crystal, space group, case, method, remark, energy difference ΔE with respect to the C2 arrangement having 46% dissimilar-atom pairs [meV per atom]
triclinic Ag2B2S3Se, P1, "P1-ordered, unlike-pair fraction 40%", HSE06, doubtful: a label or description may not fit the structure that was computed, 3.082